Simulation summary

Formula, Symmetry, Case, Functional, Remark, E_surf [J/m²], experimental value
Cr2Mn, "P-3m1, trigonal", (01-12) surface plane, r2SCAN+rVV10, -, 2.3, -
TiO2, "I-42d, tetragonal", (001) surface plane, r²SCAN, perhaps lowered by a distortion, 1.1, "TiO2 (rutile, P42/mnm): mean surface energy 2.2 J/m² (anhydrous surface)"
KNaTc2O6, "P4/mmm, tetragonal", (201) surface plane, r²SCAN, -, 0.9, -
tulameenite (FePt2Cu), -, (103) surface plane, r²SCAN, -, 1.9, -
BeSiP2, I-42d, (101) surface, r²SCAN, -, 1.3, -
Be13Si3B6C2, "I-43m, cubic", (110) surface plane, r²SCAN, may be polar, 2.0, -
Nb4BN2, "Cmcm, orthorhombic", (131) surface plane, r²SCAN, -, 2.2, -
Co6NiGe, "Fm-3m, cubic", (331) surface plane, r²SCAN, -, 2.1, -